At the HSE06 hybrid DFT level, C<sub>5</sub>Si<sub>4</sub>Sn in #160 ((0001) in-plane biaxial strain of -1.5%) shows a theoretical E<sub>g</sub> (direct) of 3.247 eV.

According to HSE06@PBE, CdMgO<sub>4</sub>Zn<sub>2</sub> in #6 ((001) in-plane biaxial strain of +0.8%) has a theoretical E<sub>g</sub> (direct) of 2.242 eV.

According to WC, monoclinic BaBiO3 in C2/m (remark: doubtful: the gap is so narrow that the bands may be crossed or inverted) has a theoretical E<sub>g</sub> (direct) of 1.026 eV.

At the B3LYP+D3(BJ)-ATM level, HfO<sub>10</sub>Zr<sub>4</sub> in #166 shows a theoretical E<sub>g</sub> (direct) of 5.748 eV.

At the HSEsol level, cubic perovskite potassium magnesium hydride ((001) in-plane biaxial strain of +1.5%) shows a theoretical E<sub>g</sub> (direct) of 5.690 eV.

At the PW91 level, Ga<sub>2</sub>LuO<sub>6</sub>Y in #123 shows a theoretical E<sub>g</sub> (direct) of 3.011 eV.

According to DFT (PBEsol), cubic rubidium hexabromotellurate has a theoretical E<sub>g</sub> (direct) of 2.021 eV.

At the revPBE+D3(BJ) level, AlAs<sub>2</sub>Ga in #8 (uniaxial [100] strain of +0.75%) shows a theoretical E<sub>g</sub> (direct) of 1.303 eV.

At the GW (G₀W₀@PBE) level, α-gallium oxide in #167 ((0001) in-plane biaxial strain of +2%) shows a theoretical E<sub>g</sub> (direct) of 4.154 eV. As measured, unstrained Ga2O3 (α (corundum), R-3c) has a smallest direct gap of 5.3 eV.

According to DFT (PBEsol), barium orthoplumbate in #55 has a theoretical E<sub>g</sub> (direct) of 1.606 eV.

At the DFT (PBE) level, Ge<sub>3</sub>Si<sub>11</sub> in #44 (1.5 GPa) shows a theoretical E<sub>g</sub> (direct) of 0.491 eV.

At the HSE06 hybrid DFT level, β-germanium nitride in #176 shows a theoretical E<sub>g</sub> (direct) of 3.642 eV.